Crystal  Space group  Case  Functional  Remark  Result
Pd3P  I-4  -  DFT (r2SCAN)  -  frequency of the highest optical mode at q = 0 neglecting LO–TO splitting 335 cm^-1; minimum optical vibrational frequency 35 cm^-1; root mean square phonon frequency ω_rms 172.1 cm^-1
Mn2ZnO4  I41/amd  -  DFT (r2SCAN)  -  max. atomic moment 3.23 μB; volume magnetization μ0M 0.00 T; FM stabilisation energy against the most favourable competing order -68 meV per magnetic atom
NdAl3B4O12  R32  -  Boltzmann equation in the hybrid HSE06  -  proportion of lattice thermal conductivity due to interband phonon tunnelling at 300 K (Boltzmann transport, HSE06) 6.46 %; κL,max/κL,min at 300 K (HSE06, BTE) 1.06; lowest directional lattice thermal conductivity at 300 K from the Boltzmann transport equation with HSE06 9.01 W m-1 K-1; average fractional linewidth Γ/ω at T = 300 K from the HSE06 phonon BTE 1.09 %; κl,avg (HSE06, T = 300 K) 9.4 W m-1 K-1
YLa3O6  R-3  -  PBE0  without LO-TO splitting  highest-frequency Γ mode without LO–TO splitting 564 cm^-1
SrC4O4  I4/mcm  -  a fit to the RPA's screening (on r2SCAN's bands)  -  range-separation parameter μ 1.37 Å⁻¹
AlZnAsS  R3m  -  hybrid DFT (HSE06)  -  theoretical lowest direct bandgap 2.27 eV
TaBaS3  P63/mmc  start: PBEsol  G0W0 from PBEsol  -  Z(EF) from PBEsol-based G0W0 0.637; band narrowing at EF from PBEsol to G0W0 -13 %; occupied quasiparticle bandwidth from one-shot GW on PBEsol 7.33 eV
ScY7O12  C2/c  -  DFT (r2SCAN)  -  atomic volume 14.5 Å3/atom
Co3MnGe2  P-3m1  -  DFT (r2SCAN)  -  max. atomic moment 3.33 μB; volume magnetization μ0M 1.02 T; magnitude of the spin polarisation of the Fermi-level density of states 58 %; FM stabilisation energy against the most favourable competing order 17 meV per magnetic atom
Al5AgTe8  P-42m  -  r2SCAN+rVV10  -  lattice contribution to the thermal conductivity along a at 300 K (Boltzmann transport, r2SCAN functional) 3.52 W m-1 K-1; lattice thermal conductivity along the b axis at 300 K (BTE, r2SCAN) 3.52 W m-1 K-1; κph ∥ c (300 K, BTE, r2SCAN) 1.10 W m-1 K-1; MFP below which phonons contribute 50% of κ_lat at 300 K (r²SCAN, BTE) 31.1 nm; lattice contribution to the thermal conductivity at 300 K (directional average, single isotope per element, r2SCAN + BTE) 2.76 W m-1 K-1; r2SCAN BTE 4ph share of heat-carrying phonon scattering at T = 300 K 14.2 %
CrPd2Cu  P4/mmm  -  DFT (r2SCAN)  -  width of the photon-energy interval showing hyperbolic behaviour 0.00 eV; CIELAB chroma C*ab 4; lightness in CIE L*a*b* colour space 79; a* (redness/greenness) 4; b* 0.0; lowest principal plasma energy 4.38 eV
Bi2Se  P-3m1  -  r2SCAN+D4  -  average interband ε2 from 800 to 2500 nm 23.7
Sn4As3  R3m  -  r2SCAN+rVV10, from the Fermi surface  -  mean plasma frequency 4.23 eV
Ta2Ca4O9  P-3c1  -  DD-r2SCANH with spin-orbit coupling  -  smallest vertical gap relative to the band gap Eg, both from DD-r2SCANH 0.00 eV
Ag4SrSb2  R-3m  -  rev-vdW-DF2  -  magnetic moment per atom 0.00 μB/atom
BaNdAlO4  I4mm  (107) surface  DFT (r2SCAN)  may be polar  E_surf 1.33 J/m^2
Ru2Ba3O7  I4/mmm  -  r2SCAN, for the best-conducting or the mean polarisation  -  lowest plasmon resonance energy (max-conductivity or avg. polarization) 1.42 eV
tetragonal Y2Ge2O7  -  -  HSEsol  -  theoretical E_gap 5.91 eV
Ga9Rh2Sc3  Immm  -  DFT-PBEsol  -  electrical resistivity at 300 K 42.7 μΩ·cm
SnZnLa  P63/mmc  -  rev-vdW-DF2  -  density 6.90 g/cm^3; energy relative to competing phases -65 meV/atom; total density of states (TDOS) at EF 0.17 per eV per atom
AgMgGaSe3  C222  -  r2SCAN+rVV10  -  G 17 GPa; tensile modulus 47 GPa
ZnAg2SiSe3S  Cm  (11-2)-oriented surface  DFT (r2SCAN)  -  E_surf 0.38 J/m^2
Heusler Co2MnSi  Fm-3m  double counting: fixed, bands: r2scan, kelvin: 600, wavelength: 5000  r2SCAN+DMFT at 600 K with a fixed double counting, paramagnetic, from the conductivity under 0.5 eV  -  plasma energy from the DMFT conductivity integrated up to 0.5 eV 3.29 eV
Ag2Ga2SeS3  C2  temperature: 300, mass of: Se, mass: 32.1  Boltzmann equation in r2SCAN+rVV10, with Se's mass set to 32.1  -  Tr(κph)/3 at T = 300 K from the phonon Boltzmann equation at the r2SCAN level, with one atomic species assigned a different mass 0.70 W m-1 K-1; largest principal value of the r2SCAN BTE lattice thermal conductivity tensor at 300 K with the mass of one element artificially altered 0.76 W m-1 K-1; lowest directional κL at 300 K (r2SCAN, phonon BTE, mass of one element altered) 0.65 W m-1 K-1; ratio of maximum to minimum directional lattice thermal conductivity at 300 K from the Boltzmann transport equation with r2SCAN and an altered atomic mass for one element 1.16; κ_lat (avg., isotopically pure, 300 K, r2SCAN-BTE, mass of one element modified) 0.70 W m-1 K-1; r²SCAN BTE mode-averaged phonon linewidth normalized by frequency at 300 K with mass substitution on one element 3.96 %
CaFeO3  Pnma  -  DFT (r2SCAN)  -  energy of the FM state above the lowest magnetic order (collinear or noncollinear) 0.0 meV per magnetic atom
B20 GaPd  -  -  DFT (r2SCAN)  -  magnetic moment per atom 0.00 μB/atom
CrHgTeO6  P312  -  DFT (r2SCAN)  -  density 7.06 g/cm^3; energy relative to competing phases 24 meV/atom; E_coh 3.85 eV per atom
Mg3Au2Zn  P-3m1  -  DFT (r2SCAN)  -  density 8.45 g/cm^3; energy relative to competing phases 20 meV/atom; E_coh 2.70 eV per atom; total density of states (TDOS) at EF 0.26 per eV per atom
Sr2TeCl2  P-3m1  -  r2SCAN+rVV10  -  highest principal lattice thermal conductivity (LTC) at 300 K from an r2SCAN phonon BTE calculation 3.12 W m-1 K-1
Pt4Rh5  I4/mmm  (100)-oriented surface  DFT (r2SCAN)  -  WF 4.83 eV
Li2Mn2Si2O7  Ama2  (100) surface  r2SCAN+U+rVV10  may be polar  E_surf 1.07 J/m^2
Pt2CoTi  P4/mmm  -  DFT (r2SCAN)  -  bulk modulus 228 GPa